Simulation summary

HSE run on beta-SrCN2 [R-3m] finished: calculated min. direct gap = 5.42 eV
RPBE run on PuZrSb [I4/mmm], (001) slab (remark: on (001), nearest to Pu) finished: RPBE energy of CH4 fragments coadsorbed on neighboring sites = 0.83 eV
r²SCAN run on BiMgVO5 [P2_1/c] finished: electron self-trapping energy = 0.78 eV, separation between the self-trapped electron level and the bottom of the conduction band = 1.81 eV, depth of the small electron polaron state localised on vanadium = 1.81 eV
r²SCAN run on Cu4TiSe4 [P-43m] finished: V/N = 19.7 Å³ per atom